Calculated properties

When Ba6Se3I2 [C2/m] is calculated with r2SCAN+rVV10, the mean atoms-in-molecules (AIM) basin volume for Ba is 34.2 Å3, the mean atoms-in-molecules (AIM) basin volume for Se is 43.4 Å3 and the mean atoms-in-molecules (AIM) basin volume for I is 51.7 Å3.
When Hf2ZrCoCu2Al3 [Amm2] is calculated with r2SCAN meta-GGA, the R at λ = 450 nm is 50 %, the R at λ = 550 nm is 50 %, the R at λ = 633 nm is 54 % and the R at λ = 650 nm is 55 %.
We ran r2SCAN meta-GGA on PtAu2Sn2Bi2 [C2/m] and found that its occupation n_5d per Pt atom is 9.0, its occupied Pt 5d band center relative to the Fermi level is -3.54 eV, its occupation n_5d per Au atom is 9.6, its occupied Au 5d band center relative to the Fermi level is -4.87 eV, its occupation n_5s per Sn atom is 1.7 and its occupied Sn 5s band center relative to the Fermi level is -7.21 eV.
We ran r2SCAN meta-GGA on La2Rh3Si5 [Ibam] and found that its ε_2 at 3 eV excluding the intraband (Drude) term is 13 and its ε_2 at 5 eV excluding the intraband (Drude) term is 10.